First-principles data

The etch step (*Si)SiBr3 + Cl2(g) → *SiCl + SiBr3Cl(g) (Cl2 breaking the last Si-Si back bond; once the site has reacted with 2 Br2) on Si(100)-(2×1), with one Br on each dimer atom (1.18 nm² cell) was studied in r2SCAN+rVV10 (remark: includes the strain of a crowded layer; may include the relief of strain in an etched pit), where its r(Si–Cl) (newly formed bond, product) equals 2.05 angstrom.

The etch step (*O)2SiF2 + Cl2(g) → (*O)SiClF2 + *OCl (Cl2 breaking the Si-O back bond; once the site has reacted with 1 HF) on amorphous SiO2 with 4.1 F per nm² (at a site where one Si atom starts bonded to F at 1.56, F at 1.57, O at 1.60, O at 1.60 Å, 1.45 nm² cell) was studied in r2SCAN+rVV10 (remark: one patch of a glass that a learned potential made; one site of one small amorphous model; the surface is metastable, as it has a lower form), where its length of the Si–Cl bond formed in the reaction, in the product geometry equals 2.00 angstrom and its length of the O–Cl bond formed in the reaction, in the product geometry equals 1.70 angstrom.